At the r2SCAN+D3(BJ)-ATM level, Br substituting for Te in InGa3TeSe3 [P3m1] (under -0.75% of biaxial strain in the (0001) plane (on the ordered crystal's own axes), 1 in 4) (remark: doubtful) shows a substitution energy of 0.30 eV.
At the DFT-LDA level, the fluorite-type cobalt disilicide (111) surface [Fm-3m] (slab thickness = 6.1 Å) shows a mean nearest-neighbour (NN) spacing of 2.264 Å, a height difference between the highest and lowest nuclei in the film of 4.396 Å and a closest atom–atom distance of 2.258 Å.
According to PBE+D3, a nanosheet of antimony(III) sulfide (Sb<sub>2</sub>S<sub>3</sub>) has an ionization potential (IP) of 6.34 eV.
At the PET-OMat-S (machine-learned potential) level, a (001) slab of cubic elemental iron (Fe) [Fm-3m] (slab thickness = 3.4 Å) shows a γ<sub>surf</sub> of 2.37 J m-2. In the lab, Fe (Im-3m) shows a mean surface energy of 2.1 J/m² (generally measured just below the melting point).
According to DFT (PBEsol), a film with its surfaces parallel to the (11-20) planes of germanium(II) telluride (GeTe) (around 10 Å in thickness) has an electron affinity χ of 4.25 eV.
At the WC level, a (10-10) slab of trigonal MnNiTe<sub>2</sub> (manganese nickel telluride) [P-3m1] (slab thickness = 7.0 Å) (remark: doubtful: it includes the strain energy of another functional's geometry) shows a γ<sub>surf</sub> of 0.67 J m-2.
According to HSE06@PBE, monoclinic ordered Ge<sub>1.5</sub>Si<sub>1.5</sub>N<sub>4</sub> [Pm] has a theoretical max. energy gap near E<sub>F</sub> of 4.917 eV and a theoretical E<sub>LUMO</sub> − E<sub>HOMO</sub> of 4.917 eV.
According to DFT (PBE), the B20 GeRu (001) surface [P2<sub>1</sub>3] (slab thickness = 7.3 Å) has an electron work function of 4.60 eV.
At the PET-OMat-S (machine-learned potential) level, SnSi4C3Ge2 [I-4m2] shows an atomic volume of 15.6 Å^3/atom.
According to DFT (PBE), a (110) slab of tetragonal AlScGaN<sub>3</sub> (aluminum scandium gallium nitride) [I4mm] (slab thickness = 4.3 Å) (remark: doubtful: it includes the strain energy of another functional's geometry) has a γ<sub>surf</sub> of 0.81 J m-2.
According to WC, the B20 AlPt (001) surface [P2<sub>1</sub>3] (slab thickness = 9.8 Å) has an electron work function of 4.59 eV.
According to MACE-MPA-0 (machine-learned potential), the (001) surface of LiAg2 [P2/m] (20.7 Å film) has a γ<sub>surf</sub> of 0.71 J m-2.
According to HSE06 hybrid DFT, the rhombohedral As<sub>4</sub>CdIn<sub>4</sub>S (11-20) surface [R3m] (slab thickness = 8.7 Å) has a theoretical min. direct gap of 1.463 eV.
At the HSE06@PBE level, the (110) surface of zinc-blende GaAs [F-43m] (8.2 Å film) shows an ionization potential (IP) of 5.32 eV. In experiments on it, the ionisation energy is 5.5 eV (zinc blende, single crystal, (110) face, cleaved in UHV).
At the DFT (PBE) level, a S-for-C substitution (site 3 of 5) in monoclinic C<sub>5</sub>GeSi<sub>6</sub> [Cm] (1 in every 15 substituted) shows an average DOS within approximately ±0.4 eV of the Fermi level of 0.146 states/eV per atom.
According to rev-vdW-DF2, a (10-10) slab of hexagonal InScS<sub>3</sub> (indium scandium sulfide) [P6<sub>3</sub>/mmc] (slab thickness = 3.6 Å) has an electron affinity χ of 5.77 eV.